Simulation summary

crystal & symmetry & case & method & remark & result \\
\hline
GaAlO3 & #8 & -1% biaxial strain parallel to (100) & SevenNet-l3i5 (machine-learned potential) & - & energy relative to the unstrained cell 1.704 meV/atom; mean in-plane stress, positive in tension -2.671 GPa \\
ordered Sc0.25In0.25Al0.5N & #82 & (001)-plane biaxial strain: -3%, cell clamped out of plane & DFT-PBEsol & - & energy relative to the unstrained cell 28.28 meV/atom; mean in-plane stress, positive in tension -12.65 GPa \\
scotlandite (PbSO3) & - & (010)-plane biaxial strain: +2.25%, cell clamped out of plane & PET-MAD-S 1.6 (machine-learned potential) & - & energy relative to the unstrained cell 5.925 meV/atom; mean in-plane stress, positive in tension 2.566 GPa \\
wurtzite Si0.5Ge0.5 & #186 & -4.5% uniaxial deformation along [11-20], cell otherwise fixed & Tersoff (force field) & - & energy relative to the unstrained cell 23.10 meV/atom; uniaxial stress, positive in tension -7.824 GPa \\
ordered Ba0.5Sr0.5TaO3 & #123 & uniaxial [100] strain of +1.6% & RPBE & doubtful: it includes the strain energy of another functional's geometry & energy relative to the unstrained cell -4.051 meV/atom \\
ordered W0.5Mo0.5O3 & #129 & (001)-plane biaxial strain: +1%, cell clamped out of plane & DFT-r2SCAN & - & energy relative to the unstrained cell 4.130 meV/atom; mean in-plane stress, positive in tension 4.987 GPa \\
beta-Ga2O3 & #12 & uniaxial [010] strain of +1% & DFT-PBE & - & energy relative to the unstrained cell 0.749 meV/atom; uniaxial stress, positive in tension 2.373 GPa \\
ordered Cd0.25Hg0.25Zn0.5S & #8 & (100)-plane biaxial strain: -3%, cell clamped out of plane & DFT-PBEsol & doubtful & energy relative to the unstrained cell 20.38 meV/atom \\
Zr3GeO8 & #121 & -1.6% biaxial strain parallel to (001) & DFT (LDA) & - & energy relative to the unstrained cell 9.286 meV/atom; mean in-plane stress, positive in tension -8.905 GPa \\
ordered GaSe0.625S0.375 & #156 & +0.5% biaxial strain parallel to (0001) & PBE+D3(BJ) & - & energy relative to the unstrained cell 0.429 meV/atom; mean in-plane stress, positive in tension 0.580 GPa \\
CsTlAs2F12 & #2 & -1.2% biaxial strain parallel to (001) & DFT-PBE & - & energy relative to the unstrained cell 0.758 meV/atom; mean in-plane stress, positive in tension -0.241 GPa \\
ordered CoNiGe0.5Si1.5 & #6 & -1% biaxial strain parallel to (001) & PET-OMat-S (machine-learned potential) & - & energy relative to the unstrained cell 2.194 meV/atom; mean in-plane stress, positive in tension -2.886 GPa \\